First-principles data

PBEsol on HSE06 geometries run on Al2O3/Al0.25Ga0.75N(0001), model's 22 Al atoms bonded to five O in the amorphous Al2O3 in a stack (remark: atoms' shifts narrowly missed their lab check; one small model of the interface; the glass has partly ordered; the frozen core made Al's shifts 12% off in test molecules; includes this model's interface dipole) finished: mean initial-state Al 2p BE shift vs. the mean line inside the Al0.25Ga0.75N = 0.52 eV, lowest initial-state shift ΔEB of the Al 2p level relative to its mean in the interior of the Al0.25Ga0.75N = -0.19 eV, maximum Al 2p BE shift in the initial-state approximation, referenced to the mean BE inside the Al0.25Ga0.75N = 1.24 eV
PBEsol on HSE06+D3(BJ) geometries run on a-Al2O3/SnO(001), model's 24 Al atoms bonded to four O in the amorphous Al2O3 in a stack (remark: atoms' shifts narrowly missed their lab check; one small model of the interface; the frozen core made Al's shifts 12% off in test molecules) finished: ⟨ΔEB⟩ of Al 2p (initial state, zero at the mean line inside the amorphous Al2O3) = -0.24 eV, lowest initial-state Al 2p BE shift with respect to the average line position inside the a-Al2O3 = -1.02 eV, maximum initial-state Al 2p XPS chemical shift, measured from the mean peak position inside the amorphous Al2O3 = 0.27 eV